{"formula": "the gas-phase reaction Hf(NHMe)(OMe)3 → Hf(OMe)3 + NHMe", "xc": "PBE0-D3(BJ)", "Hf-N distance to the leaving ligand in the reactant [Å]": 2.032, "total Wiberg-Mayer bond order to the leaving ligand": 0.97, "relaxed force constant of the bond that breaks [N/m]": 311, "Bader charge on the leaving ligand in the reactant [e]": -0.61, "electronic dissociation energy to unrelaxed fragments [kJ/mol]": 414}
{"formula": "the gas-phase reaction HfCl3(hmds) → HfCl3 + hmds", "case": "hmds: bis(trimethylsilyl)amido", "xc": "PBE0-D3(BJ)", "Hf-N distance to the leaving ligand in the reactant [Å]": 1.987, "total Wiberg-Mayer bond order to the leaving ligand": 1.09, "relaxed force constant of the bond that breaks [N/m]": 330, "Bader charge on the leaving ligand in the reactant [e]": -0.51, "electronic dissociation energy to unrelaxed fragments [kJ/mol]": 526}